DFT results

| crystal | symmetry | system | method | result |
|---|---|---|---|---|
| ordered In0.5Ga0.5P0.5Sb0.5 | P3m1, #156 | on the lattice of InGaAsSb | MS2 | theoretical band gap 0.00 eV |
| As2AlB3N6 | P3m1, #156 | at 1 GPa | r2SCAN+D3(BJ) | lattice constant a 2.643 Å; lattice constant c 20.73 Å; density 3.883 g/cm³; mean distance to the nearest neighbour 1.753 Å; shortest distance from B to its first shell of neighbours 1.526 Å; longest distance from B to its first shell of neighbours 1.526 Å |
| MnFe2Ni9 | P4/mmm | - | DFT (PBEsol) | net moment 1.20 μB/atom |
| TiTaNb2Ru4 | Amm2, #38 | at 6 GPa | r2SCAN meta-GGA | lattice constant a 4.303 Å; lattice constant b 6.538 Å; lattice constant c 8.595 Å; density 11.25 g/cm³; mean distance to the nearest neighbour 2.655 Å; shortest distance from Ta to its first shell of neighbours 2.657 Å |